tetragonal Au₃Ag (space group I4/mmm), (100) slab, 8.1-Å-thick slab; mBEEF (remark: doubtful); density of states within about 0.2 eV of the Fermi level: 0.329 states/eV per atom